tetragonal Ru4MoTi5 (110) surface (space group P4/mmm), 8.6 Å film by MACE-MPA-0 (machine-learned potential) -> E_surf 2.39 J m⁻²